First-principles data

Within PBEsol, neutral interstitial H (H(i)) in CuThRbS3 (Cmcm) (36-site supercell) is found to have a total spin magnetic moment of the cell of 1 Bohr magnetons and a highest spin moment of any atom of 0.328 Bohr magnetons.
Within LDA, Ga2Al2MgCdO8 (Imm2) is found to have a ΔHf of -2.68 eV atom⁻¹.
The (100) surface of TiIrSi2 (Pmn21) (3.9 Å film) was studied in PBEsol, where its surface energy γ equals 1.72 J m-2.
Within MACE-MPA-0+D3(BJ) (machine-learned potential), a neutral missing As atom (VAs) in CuAu-I ordered In0.5Ga0.5As (P-4m2) (32-site supercell, all Δμ = 0 relative to the elemental phases) is found to have an E_f of 1.96 eV.